Calculated properties

- delafossite YCuO2 (R-3m): GAM volume 16 Å³/atom
- Ni3FePt4 (P4/mmm): PET-OMat-S (machine-learned potential) volume 13 Å³/atom
- La2CdZnP2O2 (P-4m2): BEEF-vdW volume 20 Å³/atom
- ZnAl2Te4 (P-42m): r²SCAN volume 31 Å³/atom
- C6H16B2Cl4N2 (P-1): rVV10 volume 10 Å³/atom
- BaPtSi3 (I4mm), -3% biaxial strain in the (001) plane: rMS-RPBEl volume 19 Å³/atom
- Mn4AlC2As (P-6m2), spin-paired calculation: GAM volume 10 Å³/atom
- ZrSiC2 (P63mc): PET-OMAD-S (machine-learned potential) volume 13 Å³/atom
- TaMn2In (P4/mmm), AFM stacking of FM (001) layers: GGA-PBEsol volume 15 Å³/atom
- Sc2Fe17 (R-3m): GGA-PBEsol volume 12 Å³/atom
- Bi2Al3P3S3 (Pmm2): r²SCAN volume 26 Å³/atom
- Ge4SiC (P3m1), external pressure of 15 GPa: GAM volume 17 Å³/atom